- Nb₃AsSe₃ [P6₃/m]: r2SCAN meta-GGA interband contribution to ε2 at 3 eV 8.0, interband contribution to ε2 at 5 eV 9.8
- C₇H₉N [C2/c]: r2SCAN+rVV10 computed minimum vertical gap between the valence and conduction bands 4.10 eV
- Ca2Ir3AuGa4 [P-4m2]: r2SCAN meta-GGA unscreened intraband plasma energy 4.02 eV, lowest bare plasma energy over all polarisations 3.52 eV, lowest bulk plasmon energy 14.36 eV, plasmonic figure of merit −ε′/ε″ at 633 nm 0.41, solar-weighted absorptance of an optically thick sample 36 %, T_vis of a 10 nm film 26 %
- Sr₅P₉ [Fdd2]: r2SCAN meta-GGA worst-axis ρ0λ 190 ×10⁻¹⁶ Ω m²
- Ta2Mo9 [C2/m]: r2SCAN meta-GGA formation energy per atom -0.1 eV per atom
- Ag₅Y₄Ca [P4/mmm]: r2SCAN meta-GGA interband contribution to ε2 at 3 eV 5.8, interband contribution to ε2 at 5 eV 4.6
- RhMnTi₂ [Fm3̄m]: r2SCAN meta-GGA interband contribution to ε2 at 3 eV 22, interband contribution to ε2 at 5 eV 12
- In₂PtMg [Cmcm]: r2SCAN meta-GGA computed electronic band gap Eg with SOC included 0.00 eV
- Pd₈Ca₃Sb [R3m]: r2SCAN meta-GGA cell volume per atom 19 A^3/atom
- InTi₃N [Pm3̄m]: r2SCAN meta-GGA Ti 3d projected DOS at the Fermi level (states/eV per Ti atom) 0.65, In 5s projected DOS at the Fermi level (states/eV per In atom) 0.002, In 5p projected DOS at the Fermi level (states/eV per In atom) 0.044, N 2p projected DOS at the Fermi level (states/eV per N atom) 0.038
- CoTaP [P2₁/m]: r2SCAN meta-GGA net spin moment μS from a spin-orbit calculation 0.10 μB per formula unit
- Mo₂WTe₂Se₄ [P3m1]: r2SCAN+rVV10 average W Bader charge 1.19 e, average Mo Bader charge 0.85 e, average Te Bader charge -0.30 e, average Se Bader charge -0.57 e
- silver thiophosphate [P4̄3n]: r2SCAN meta-GGA n-type DOS effective mass 0.24 m₀, effective density of states in the conduction band at 300 K 2.9e+18 cm⁻³, E_CB2 − E_CB1 0.45 eV, hole effective mass 0.88 m₀, effective hole mass for density of states calculations 2.8 m₀, valence band effective density of states Nv at 300 K 1.2e+20 cm⁻³
- InCo₅Sc₂B₂ [P4/mbm]: r2SCAN meta-GGA net spin moment 0.0 Bohr magnetons per atom
- ZnPt₅P [P4/mmm]: r2SCAN meta-GGA Re εr at 633 nm wavelength 0.79, imaginary part of the dielectric constant at a wavelength of 633 nm 33
- PbNiS₂O₈ [C2/m]: r2SCAN+U energy above hull (E_hull) 7 meV/atom, D_calc 4.86 g/cc, E_form (SOC) -1.564 eV per atom
- SrGeRuO₆ [P3̄1c]: r2SCAN meta-GGA energy above hull (E_hull) 52 meV/atom, cohesive energy per atom 5.01 eV per atom, D_calc 4.96 g/cc
- BiIn₂Sb [P4̄m2]: r2SCAN+rVV10 cell volume per atom 36 A^3/atom
- IrCeSi₃ [I4mm]: r2SCAN meta-GGA (remark: metallic, and in good metals electrons carry most of the heat) K/μ 1.82, longitudinal sound velocity vL 5.34 km/s, transverse sound velocity 3.01 km/s, vm 3.35 km/s, Debye characteristic temperature 383 K, minimum lattice thermal conductivity κ_min 0.93 W/m-K
- C₁₈H₂₄K₂O₈S₂ [P1̄]: HSE06 hybrid DFT computed minimum vertical gap between the valence and conduction bands 5.16 eV, computed electronic band gap Eg with SOC included 5.13 eV
- PtSe₂Cl₂ [C2/m]: r2SCAN+rVV10 average Pt Bader charge 0.46 e, average Se Bader charge 0.18 e, average Cl Bader charge -0.41 e
- SnRuVTi [F4̄3m]: r2SCAN meta-GGA threshold photon energy ħω_ib for interband absorption 1.04 eV, solar-weighted absorptance of an optically thick sample 47 %, T_vis of a 10 nm film 11 %, average interband contribution to Im(ε) in the 800–2500 nm range 1.7
- Sc6Se2S [P21/c]: r2SCAN meta-GGA (remark: metallic, and in good metals electrons carry most of the heat) electronic thermal conductivity LσT at 300 K (Wiedemann–Franz) 4.8 W/m-K, K/μ 1.78, longitudinal sound velocity vL 5.71 km/s, transverse sound velocity 3.24 km/s, vm 3.60 km/s, Debye characteristic temperature 389 K, minimum lattice thermal conductivity κ_min 0.89 W/m-K
- C₇H₁₁NNiO₈ [P1̄]: r2SCAN+U+rVV10 electron effective mass m* 3.70 m₀